Compound  Symmetry  Case  observed  Theory  Remark  Result
Rh$_9$V$_2$Hf  P-3m1  -  -  r²SCAN-L  -  density of states within about 0.4 eV of the Fermi level 0.737 states/eV per atom
yttrium diselenide (YSe$_2$)  P4/nmm  -  -  HSE06  -  density of states within about 0.4 eV of the Fermi level 0.124 states/eV per atom
WTaZr$_8$  P-1  -  -  rev-vdW-DF2  -  density of states within about 0.4 eV of the Fermi level 1.381 states/eV per atom
Bi2O2Te  Fmmm  -  -  PBEsol  -  density of states within about 0.4 eV of the Fermi level 0.072 states/eV per atom; shear modulus (Hill average) 38.49 GPa; Young's modulus (Hill average) 99.64 GPa; highest zone-centre vibration of the computed cell 434.4 cm⁻¹; Poisson's ratio (Hill average) 0.294; longitudinal speed of sound in a polycrystal 3.700 km/s
ordered Hf$_{2.5}$Ti$_{0.5}$In  C222  -  -  PBEsol  doubtful: the average over energy may be far from the value at the Fermi level itself, and can even change the other way  density of states within about 0.4 eV of the Fermi level 0.880 states/eV per atom
Zn$_4$Au$_3$NiSr$_2$  Amm2  -  -  PBEsol  -  density of states within about 0.4 eV of the Fermi level 0.471 states/eV per atom; shear modulus (Hill average) 18.82 GPa; Young's modulus (Hill average) 52.23 GPa; highest zone-centre vibration of the computed cell 239.3 cm⁻¹; energy of mixing from SrAu2Zn2 and SrNi2Zn2 in the I4/mmm structure -8.716 meV/atom; Poisson's ratio (Hill average) 0.387
Bi$_4$SnO$_7$  P-3m1  -  -  rVV10  -  density of states within about 0.4 eV of the Fermi level 0.118 states/eV per atom; elastic constant C11 136.5 GPa; elastic constant C12 76.57 GPa; elastic constant C13 27.83 GPa; elastic constant C33 49.70 GPa; elastic constant C44 5.37 GPa
TiZrGe  I4/mmm  -  -  r2SCAN  -  density of states within about 0.4 eV of the Fermi level 0.923 states/eV per atom; highest zone-centre vibration of the computed cell 319.6 cm⁻¹
Al$_3$Ga$_2$O$_8$  C2/m  under biaxial strain of -1% in the (010) plane  -  LDA  -  density of states within about 0.4 eV of the Fermi level 0.372 states/eV per atom
Sr4NiPtZn2N2  I4/mmm  -  -  r2SCAN  -  density of states within about 0.4 eV of the Fermi level 0.647 states/eV per atom; highest zone-centre vibration of the computed cell 827.8 cm⁻¹; energy of mixing from Sr2NiZnN and Sr2PtZnN in the P4/mmm structure -9.480 meV/atom
IrRu  C2/m  -  -  vdW-DF-C09  -  density of states within about 0.4 eV of the Fermi level 0.954 states/eV per atom; energy of mixing from Ru and Ir in the P63/mmc structure -78.36 meV/atom
InAl$_2$Y$_6$Mg$_3$  Immm  strained +4.5% in shear between [010] and [001]  -  PBEsol  -  density of states within about 0.4 eV of the Fermi level 0.636 states/eV per atom; energy relative to the unstrained cell 9.517 meV/atom; shear stress 2.731 GPa
Lu3S4  C2/m  -  -  WC  -  density of states within about 0.4 eV of the Fermi level 0.235 states/eV per atom
ordered MgMnSi$_{0.75}$Ge$_{0.25}$  I4mm  +1.5% strain along [110], no Poisson relaxation  -  r2SCAN  not the ground state; doubtful: the cells may be in different spin or electronic states, so their differences needn't come from the stated change  density of states within about 0.4 eV of the Fermi level 0.541 states/eV per atom; spin polarisation near the Fermi level -4.59 %; largest spin moment on one atom 2.964 μB; energy relative to the unstrained cell 0.018 meV/atom; uniaxial stress, positive in tension 0.234 GPa
Nb$_2$TaN$_3$  P6$_3$/mmc  -  -  vdW-DF3-opt2  -  density of states within about 0.4 eV of the Fermi level 0.215 states/eV per atom
Ti$_4$W$_2$C$_5$Si  P3m1  constrained to the W$_2$Mo$_4$C$_5$Si lattice  -  PBEsol  -  density of states within about 0.4 eV of the Fermi level 0.538 states/eV per atom
silver(II) sulfate (AgSO$_4$)  P-1  under biaxial strain of -3% in the (010) plane  -  r2SCAN  -  density of states within about 0.4 eV of the Fermi level 0.319 states/eV per atom; energy relative to the unstrained cell 3.444 meV/atom; mean in-plane stress, positive in tension -1.420 GPa
ordered Hf$_{0.5}$Zr$_{0.5}$Ge  Pm  -  -  HSE06  -  density of states within about 0.4 eV of the Fermi level 0.289 states/eV per atom; highest zone-centre vibration of the computed cell 269.5 cm⁻¹; energy of mixing from ZrGe and HfGe in the Cmcm structure -0.270 meV/atom
PtPdGe$_2$  Pmn2$_1$  -  -  HSE12s  -  density of states within about 0.4 eV of the Fermi level 0.234 states/eV per atom; highest zone-centre vibration of the computed cell 251.1 cm⁻¹; energy of mixing from PtGe and PdGe in the Pnma structure -11.57 meV/atom
Sn$_3$WS$_3$Se$_5$  P3m1  -  -  rVV10  -  density of states within about 0.4 eV of the Fermi level 0.303 states/eV per atom; shear modulus (Hill average) 19.88 GPa; Young's modulus (Hill average) 50.67 GPa; elastic constant C11 108.8 GPa; elastic constant C12 33.25 GPa; elastic constant C13 16.72 GPa
Sn$_5$Ge$_4$Si$_3$  Cm  -  -  LDA  -  density of states within about 0.4 eV of the Fermi level 0.136 states/eV per atom
Ag$_4$Mg$_2$EuSr$_5$  I4/mmm  -  -  PBEsol  -  density of states within about 0.4 eV of the Fermi level 1.194 states/eV per atom; spin polarisation near the Fermi level 35.91 %; shear modulus (Hill average) 14.10 GPa; Young's modulus (Hill average) 36.34 GPa; elastic constant C11 51.02 GPa; elastic constant C12 14.95 GPa
Sc2ZrPd3  Immm  -  -  r2SCAN  -  density of states within about 0.4 eV of the Fermi level 0.553 states/eV per atom; highest zone-centre vibration of the computed cell 222.9 cm⁻¹
WPtMo2S8  P-6m2  -  -  BEEF-vdW  -  density of states within about 0.4 eV of the Fermi level 0.235 states/eV per atom
Pd$_2$TaHf$_3$Sb$_6$  Fmm2  -  -  PBEsol  -  density of states within about 0.4 eV of the Fermi level 0.545 states/eV per atom; shear modulus (Hill average) 42.21 GPa; Young's modulus (Hill average) 113.4 GPa; highest zone-centre vibration of the computed cell 203.4 cm⁻¹; energy of mixing from Ta2PdSb3 and Hf2PdSb3 in the P-4m2 structure 3.425 meV/atom; Poisson's ratio (Hill average) 0.344
CdPt$_2$Y$_2$  C2/m  -  -  HSE06  -  density of states within about 0.4 eV of the Fermi level 0.461 states/eV per atom
MgOsO4  Pnc2  -  -  r2SCAN  -  density of states within about 0.4 eV of the Fermi level 0.525 states/eV per atom
iron telluride (FeTe)  P6$_3$/mmc  -  FeTe (P4/nmm): ordered moment = 2 μB (for Fe)  rev-vdW-DF2  -  density of states within about 0.4 eV of the Fermi level 1.105 states/eV per atom; spin polarisation near the Fermi level -42.04 %; largest spin moment on one atom 2.262 μB
GaAl$_2$Mo$_3$Sb$_3$  Fmm2  -  -  PBEsol  -  density of states within about 0.4 eV of the Fermi level 0.204 states/eV per atom; shear modulus (Hill average) 121.9 GPa; Young's modulus (Hill average) 289.9 GPa; highest zone-centre vibration of the computed cell 332.2 cm⁻¹; energy of mixing from MoAlSb and MoGaSb in the I4mm structure 1.598 meV/atom; Poisson's ratio (Hill average) 0.189
Mg3Hf2ZrPd6  Immm  -  -  rev-vdW-DF2  -  density of states within about 0.4 eV of the Fermi level 0.617 states/eV per atom
Ti6TaMoGe4  C2/m  -  -  HSE12s+SOC  -  density of states within about 0.4 eV of the Fermi level 0.588 states/eV per atom; energy of mixing from Ti3MoGe2 and Ti3TaGe2 in the Cmmm structure 6.960 meV/atom
Ca2AgAu3In2  P-4m2  -  -  PBEsol  -  density of states within about 0.4 eV of the Fermi level 0.379 states/eV per atom; highest zone-centre vibration of the computed cell 206.5 cm⁻¹; energy of mixing from CaAg2In and CaAu2In in the Fm-3m structure -4.677 meV/atom